Calculated properties

trigonal HgZn$_2$Te$_3$ (space group P3m1, No. 156)
functional: PET-OMat-S+D3(BJ) (machine-learned potential)
elastic stiffness constant C$_{44}$: 15.91 GPa

tetragonal Cd$_2$STe (space group P$\bar{4}$m2, No. 115)
functional: PET-OMat-S+D3(BJ) (machine-learned potential)
elastic stiffness constant C$_{44}$: 16.72 GPa
ν$_{VRH}$: 0.373
longitudinal sound velocity v$_l$ (polycrystalline): 3.494 km s⁻¹
polycrystalline transverse sound velocity: 1.570 km s⁻¹
θ$_D$ from the mean sound velocity: 170.2 K

tetragonal GaAl$_4$As$_4$P (space group I$\bar{4}$, No. 82)
functional: GFN1-xTB (tight binding)
elastic stiffness constant C$_{44}$: 40.96 GPa
frequency of the highest optical mode at Γ in the computed cell: 399.4 cm⁻¹
alloy formation enthalpy from the I$\bar{4}$ parent compounds GaAl$_4$As$_5$ and GaAl$_4$P$_5$: -15.85 meV per atom
ν$_{VRH}$: 0.297
estimated Vickers hardness (empirical correlation): 4.652 GPa
longitudinal sound velocity v$_l$ (polycrystalline): 5.271 km s⁻¹

trigonal ZnSiN$_2$ (space group P3m1, No. 156)
functional: PET-MAD-S 1.6+D3(BJ) (machine-learned potential)
elastic stiffness constant C$_{44}$: 83.27 GPa

CaMgTe2 (space group P3m1)
functional: PET-OMAD-S (machine-learned potential)
elastic stiffness constant C$_{44}$: 3.37 GPa
ν$_{VRH}$: 0.415
longitudinal sound velocity v$_l$ (polycrystalline): 3.080 km s⁻¹
polycrystalline transverse sound velocity: 1.174 km s⁻¹
θ$_D$ from the mean sound velocity: 117.9 K

rhombohedral ScGa$_2$AlO$_6$ (space group R3, No. 146)
functional: MACE-MPA-0 (machine-learned potential)
elastic stiffness constant C$_{44}$: 78.51 GPa
frequency of the highest optical mode at Γ in the computed cell: 663.7 cm⁻¹
alloy formation enthalpy from the R3 parent compounds Ga$_3$AlO$_6$ and Sc$_3$AlO$_6$: 13.94 meV per atom
ν$_{VRH}$: 0.300
longitudinal sound velocity v$_l$ (polycrystalline): 7.748 km s⁻¹
polycrystalline transverse sound velocity: 4.140 km s⁻¹

tetragonal LuAsS$_4$ (space group I4$_1$/amd, No. 141)
functional: SevenNet-0 (machine-learned potential)
elastic stiffness constant C$_{44}$: 15.71 GPa
frequency of the highest optical mode at Γ in the computed cell: 373.6 cm⁻¹
ν$_{VRH}$: 0.331
longitudinal sound velocity v$_l$ (polycrystalline): 3.828 km s⁻¹
polycrystalline transverse sound velocity: 1.925 km s⁻¹
θ$_D$ from the mean sound velocity: 221.0 K

trigonal GaAl$_5$N$_6$ (space group P31m, No. 157)
functional: SevenNet-l3i5 (machine-learned potential)
elastic stiffness constant C$_{44}$: 103.0 GPa
ν$_{VRH}$: 0.257
estimated Vickers hardness (empirical correlation): 16.80 GPa

trigonal MgZnSe$_2$ (space group P3m1, No. 156)
functional: PET-MAD-S 1.6 (machine-learned potential)
elastic stiffness constant C$_{44}$: 17.62 GPa

tetragonal TiAgAl$_2$ (space group P4/mmm, No. 123)
functional: EAM (force field)
remark: doubtful: it relaxed to a cell whose proportions differ from the given one's by over 8%
elastic stiffness constant C$_{44}$: 26.18 GPa
ν$_{VRH}$: 0.365
longitudinal sound velocity v$_l$ (polycrystalline): 4.542 km s⁻¹
polycrystalline transverse sound velocity: 2.091 km s⁻¹
θ$_D$ from the mean sound velocity: 271.3 K

rhombohedral Li$_2$CuAlAs$_2$ (space group R3m, No. 160)
functional: PET-MAD-S 1.6 (machine-learned potential)
elastic stiffness constant C$_{44}$: 15.68 GPa

rhombohedral In$_3$Ga$_2$P$_2$As$_3$ (space group R3m, No. 160)
functional: DFT (PBE)
elastic stiffness constant C$_{44}$: 27.62 GPa

rhombohedral InGaO$_3$ (space group R3c, No. 161)
functional: MACE-MPA-0 (machine-learned potential)
elastic stiffness constant C$_{44}$: 64.39 GPa
ν$_{VRH}$: 0.308
longitudinal sound velocity v$_l$ (polycrystalline): 6.180 km s⁻¹
polycrystalline transverse sound velocity: 3.257 km s⁻¹
θ$_D$ from the mean sound velocity: 481.3 K

rhombohedral Mg$_3$SeO$_6$ (space group R$\bar{3}$, No. 148)
functional: MACE-MPA-0+D3(BJ) (machine-learned potential)
elastic stiffness constant C$_{44}$: 76.74 GPa
frequency of the highest optical mode at Γ in the computed cell: 711.5 cm⁻¹
ν$_{VRH}$: 0.269
longitudinal sound velocity v$_l$ (polycrystalline): 7.825 km s⁻¹
polycrystalline transverse sound velocity: 4.400 km s⁻¹
θ$_D$ from the mean sound velocity: 668.6 K

trigonal TaVC (space group P3m1, No. 156)
functional: MACE-MPA-0 (machine-learned potential)
elastic stiffness constant C$_{44}$: 77.59 GPa
ν$_{VRH}$: 0.317
longitudinal sound velocity v$_l$ (polycrystalline): 5.993 km s⁻¹
polycrystalline transverse sound velocity: 3.099 km s⁻¹
θ$_D$ from the mean sound velocity: 444.0 K

Hf4TiN5 (space group R-3m)
functional: PET-OMat-S (machine-learned potential)
elastic stiffness constant C$_{44}$: 171.0 GPa
ν$_{VRH}$: 0.259